According to harmonic transition-state theory on RPBE//rev-vdW-DF2, the reaction CHC* → CH* + C* on Ru/Si-terminated CsCl-type RuSi(110) precovered with 14.4 Si per nm² (0.97 nm² cell) (remark: an adsorbed state may be short-lived; the surface itself rearranges) has a 200 °C forward rate constant, log10(k/s⁻¹) of -4.7, a 300 °C forward rate constant, log10(k/s⁻¹) of -1.5 and a 400 °C forward rate constant, log10(k/s⁻¹) of 0.7. At the DFT (r2SCAN) level, an excess oxygen atom in a-Hf₄₁Si₁₁N₄₈ (in one cell, at the highest saddle of the easiest endless path, with nearby atoms Si 1.61, Hf 2.38, Hf 2.43, Hf 2.52 Å away, without zero-point energy) (remark: not checked against measurements; an unconverged hop may be higher; for H in metallic glasses such barriers are mostly above the measured ones; a learned potential made the glass) shows a permeation activation energy EP per atom relative to O₂ gas in its triplet state of -2.50 eV and a diffusion barrier of 2.17 eV. At the DD-r²SCAN level, the Te_O defect in α-Al₂O₃ (net spin 1 μB at charge +3 and 0 μB at charge +2, in a metastable form at charge +2) (remark: one charge is never the lowest (negative U)) shows a ΔQ (+3/+2) of 3.24 amu^½ Å and a largest single-atom relaxation between charge states +3 and +2 of 0.24 angstrom. At the HISS + one-dimensional multiphonon theory with HSE06 coupling level, Zn on Y's site in cubic Y2O3 [Ia-3] (on the Y site with 6 O neighbours at a mean 2.28 Å, net spin 3 μB at charge +2 and 2 μB at charge +1, in a metastable form at charge +2) (remark: the same atoms are lower as another defect; the carrier changes its orbital on the way; the host also self-traps holes; such values missed their lab check badly, and real capture can be far faster) shows a direct MPE hole capture cross section at 300 K (initial charge +1) of 1.4e-20 cm². According to PBEsol on HSE06 geometries, C on Si's site next to Mg on Si's site in 4H-SiC [P63mc] (4H polytype, charge +1, spin 3/2, on the hexagonal site of Si and the quasi-cubic site of Si, about Cs symmetry) has a total spin population on the C atoms of 2.70 electrons, a total spin population on the Mg atoms of 0.08 electrons and a total spin population on the Si atoms of 0.22 electrons. According to RPBE-D3(0) on r²SCAN+rVV10 geometries, one Se atom on free-standing monolayer h-BN, 21.8° tilt grain boundary (pentagons and heptagons, B–B bonds) (the relaxed defect's two sides differ, and one is called the upper) (remark: barely checked against measurements) has an E_ads at the preferred site (vs. isolated atom, > 0 if bound) of 2.47 eV and a lowest-energy-site energy relative to adsorption on the pristine layer of -2.06 eV. At the DFT (PBEsol) level, phosphorus-substituted GaN in the layered hexagonal structure held planar, with 4.17% of anion sites occupied by P (stress-free, Ga48P2N46 cell) (remark: not checked against measurements) shows a total energy difference with respect to the wurtzite phase of 485.6 meV per formula unit. At the r²SCAN ΔSCF level, a hydroxyl's O at interstitial H (charge +1) in amorphous In-Ga-Zn oxide (In:Ga:Zn = 1:4:1) (remark: a learned potential made the glass; without the cell's charged background, about 0.2 eV higher per unit of positive charge; some sites include a lasting rearrangement of the glass) shows an O 1s XPS binding energy shift from the oxygen average of the defect-free film, mean of the 3 sites coordinated to 1 In and 2 Ga of 1.47 eV and a ΔEB(O 1s) relative to the O average in the defect-free film (mean of the 4 sites coordinated to 1 In, 1 Ga and 1 Zn) of 1.53 eV. At the DFT (PBEsol) level, Cu randomly substituted for Ni in NiAl [#221] (11.8 per 100 lattice sites, or 24% of the Ni sites) shows a typical spacing from one copper atom to the closest other copper atom of 2.89 angstrom, a typical shortest Cu–Ni distance for each Cu atom of 2.85 angstrom, a typical shortest Cu–Al distance for each Cu atom of 2.50 angstrom, a typical spacing from one nickel atom to the closest other nickel atom of 2.86 angstrom, a typical shortest Ni–Al distance for each Ni atom of 2.47 angstrom and a typical spacing from one aluminum atom to the closest other aluminum atom of 2.83 angstrom. According to DFT (PBEsol), the antipolar Pbca phase of Hf₀.₅Zr₀.₅O₂ with 6.25% cation-site Al and 3.12% anion-site F substitution (stress-free, one quasi-random Hf15Zr15Al2O62F2 cell) (remark: not checked against measurements) has a pseudocubic lattice parameter, shortest axis of 4.996 angstrom, a middle pseudocubic lattice parameter of 5.052 angstrom and a largest of the three pseudocubic cell lengths of 5.201 angstrom. According to r²SCAN+rVV10, the reaction O-Sb(OEt)2* → O-Sb(OH)(OEt)* + CH2=CH2 (alkene elimination; following O-H* + Sb(OEt)3 → O-Sb(OEt)2* + EtOH; the grafted Sb is bonded to one O of the surface) on α-cristobalite SiO₂(101) terminated by 4.9 non-geminal single silanol groups per nm² (1.63 nm² cell) (remark: not checked against measurements) has an energy of reaction to the separated products of 1.29 eV, an energy of reaction to the separated products, best of the sites examined of 0.88 eV, a surface reaction energy excluding product desorption of 0.90 eV and an E_des of the gaseous product of 0.39 eV. According to DFT (r2SCAN), a Ga atom (bonded to 4 O; 3.25 Å from the defect) at an O vacancy holding one H (charge -1; as H on metal; the missing O was bonded to 2 In, 1 Ga and 1 Zn; nearest metals In at 1.8 Å, Zn at 1.9 Å, Ga at 2.3 Å, In at 2.6 Å and Zn at 3.0 Å) in InGaZnO₄ in the amorphous phase (remark: not checked against measurements; a learned potential made the glass; it may ionize in a larger cell; metals trap two of the electrons, and in HSE06 such forms are almost never as stable as charge +1; without the cell's charged background, about 0.2 eV higher per unit of positive charge; with the core hole its sign may differ) has an initial-state gallium 1s core-electron binding energy minus its mean value in the film without defects of -0.04 eV and a ΔEB(Ga 1s, initial state) with respect to the same site in the defect-free cell of 0.03 eV.